First-principles data

A gain peak (mostly the antisymmetric deformation of CH3 bonded to Si) in the infrared difference spectrum (after less before, reacting groups only, field normal to the surface, 20 cm-1 line width) of the step SiMe3(NMe2) → SiMe3* + NMe2* on W(110) bearing 0.5 ML O at threefold hollow sites in a (2×1) arrangement (cell area 1.1 nm²) was studied in r²SCAN+rVV10 (remark: such values missed their lab check in r2SCAN+rVV10; the product may have lower forms), where its harmonic wavenumber equals 1448 cm-1.
Within rev-vdW-DF2, the reaction Hf(MeCp)(NH2)* → Hf(NH2)* + (MeCp)* on Hf/N-terminated HfN(100) (remark: this method missed its lab check) is found to have an activation barrier from the adsorbed reactant of 1.95 eV.
The band of the antisymmetric C-H stretch of CH3 bonded to N (2 modes per cell) at the reacting site after the step SiMe3(NMe2) → SiMe3* + NMe2* on Mo(110) with no preadsorbed species (cell area 1.1 nm²) was studied in GGA-PBEsol (remark: the product may have lower forms), where its mean length of the stretching bonds equals 1.110 Å.
Within PBEsol ΔSCF on r²SCAN+rVV10 geometries, a C atom (in C5H7O2, which has no bond to the surface; bonded to O and 2 C; one of 2 alike) of reacted acetylacetone (enol) (split into C5H7O2 (with no bond to the surface) and H (on N)) on NH₂/H-terminated AlN(101̄0) (one NH₂ on each top-layer Al, one H on each top-layer N) (adsorbate coverage of 1.08 per nm²) (remark: not checked against measurements; other products may be lower) is found to have a core-level C 1s binding-energy shift (relative to C bonded to O and 2 C in gaseous Hacac, C-O 1.25 Å, C-C 1.43 to 1.50 Å) of -2.16 eV.